| Compound | Space group | Theory | G [GPa] | Young's modulus [GPa] |
|---|---|---|---|---|
| 2H-CuScO2 | P63/mmc | r2SCAN+rVV10 | 48 | 131 |